InGaAl2N4 (R3m) | PET-MAD-S 1.6 (machine-learned potential) | E_f: -0.9 eV per atom